DFT results

When Cd2SnPbSe4 (space group R3m) is calculated with r²SCAN, the E_f is -0.6 eV/atom.
When Mg4La4CdHg3In4 (space group P-43m) (on the lattice of Mg4La4Zn3CdIn4) is calculated with r²SCAN, the average distance from each atom to its closest neighbor is 3.177 Å and the mean distance between the mercury site and the 8 closest atoms is 3.184 Å.
We ran MACE-MPA-0 (machine-learned potential) on HfSc2Sr3O9 (space group P-3m1) (remark: without LO-TO splitting) and found that its highest-frequency Γ mode without LO–TO splitting is 724 cm^-1.
We ran optPBE-vdW on Al3Fe2RhTa3 (space group P-62m) and found that its average volume per atom is 15 Å³/atom.